BaSb2O6 in P-31m, W on Sb's site | r2SCAN with HSE06 band edges | E(+/0) - E_VBM: 3.75 eV | E_CBM - E(+/0): 1.08 eV
rhombohedral B₃₆CMg₃Si₉ in R3m, at 300 K | r²SCAN | four-phonon share of heat-carrying phonon scattering in per cent: 34 | percentage of κ_lat carried by phonon coherences: 28
Au2Zn3Al in Cmcm | r²SCAN | V_zz(Au): 4.62 ×10²¹ V/m² | (V_xx − V_yy)/V_zz at the Au site: 0.86 | magnitude of the Au quadrupole coupling constant: 61.0 MHz | highest ν_NQR(Au): 34.0 MHz
NiSi64 in P-43m, holes | r2SCAN + SOC (remark: The undoped crystal's own electrons and holes change the coefficient by 10 μV/K or more up to 10¹⁸ per cm³ at 600 K and up to 10¹⁹ at 900 K, and the second set's often at heavier doping and lower temperature too. Those values, of which some even have their sign reversed, hang on the gap, and on giving electrons and holes the same relaxation time) | thermopower at 900 K for a doping level of 1e+18 cm⁻³: -15 uV/K
P4mm BaTiO3(100) on F-43m BN(100) | r2SCAN+rVV10 with HSE06 band edges | valence band offset ΔE_v (positive if lower in BN): -1.35 eV | conduction band offset ΔE_c (positive if lower in BN): -3.86 eV
orthorhombic ordered CdTe₀.₇₅S₀.₂₅ in Pmm2 | r2SCAN+rVV10 and r2SCAN | hole polaron binding energy: 20 meV | m* (hole polaron): 0.52 m_e
rocksalt titanium mononitride in Fm3̄m, dilute limit of Pd doping | r²SCAN (remark: it replaces Ti) | E_bind of the solute with its most strongly bound neighboring vacancy: 2.59 eV
orthorhombic P₃SiSn in Pnma | HSE06 + SOC | thermoelectric power of the undoped crystal parallel to the b axis at 900 K: -9 uV/K
orthorhombic LiNiPt₂ in Cmmm | r²SCAN | Néel temperature: 278 K | mean-field transition temperature T_MF: 323 K | Curie–Weiss temperature: 131 K
ferroelectric LiTaO3 in R3c, interstitial O, in the growth that favours it most | r2SCAN with HSE06 band edges | formation energy at the VBM for charge state +4: -1.24 eV | formation energy at the VBM for charge state +3: -0.90 eV | formation energy at the VBM for charge state +2: -0.04 eV
trigonal Cl₆RbSrV in P312 | r2SCAN + SOC | magnetocrystalline anisotropy K: -0.094 MJ/m³ | MAE: -0.17 meV per magnetic atom
monoclinic Ga₅Ir₂ in C2/c, Ir-193 Mossbauer data | r²SCAN | quadrupole splitting (QS) at the Ir site: -1.88 mm/s | V_zz(Ir): -11.6 ×10²¹ V/m² | (V_xx − V_yy)/V_zz at the Ir site: 0.57
hexagonal C₆Eu in P6₃/mmc | r2SCAN+U | Curie–Weiss temperature: -0.31 K; vs expt.: Curie-Weiss temperature 1.3 K (fit above 40 K)
tetragonal magnesium tin nitride in I4̄2d, substitutional antimony on the tin site, in equilibrium with the phases into which the crystal would decompose | r2SCAN with HSE06 band edges (remark: further charges may be stable) | defect formation energy E^f for a mid-gap Fermi level: -0.16 eV
Ba2IrGe in Cm | r2SCAN+rVV10 | Fermi-level DOS projected onto Ba 5d orbitals (per eV per Ba atom): 0.68 | Fermi-level DOS projected onto Ir 5d orbitals (per eV per Ir atom): 0.82 | Fermi-level DOS projected onto Ge 4s orbitals (per eV per Ge atom): 0.060 | Fermi-level DOS projected onto Ge 4p orbitals (per eV per Ge atom): 0.55
monoclinic CrCs₂Np₂S₆ in C2/m | r2SCAN+rVV10 | depth of the other spin channel's band edge below the valence band maximum: 1.71 eV | opposite-spin CBM relative to the overall CBM: 0.86 eV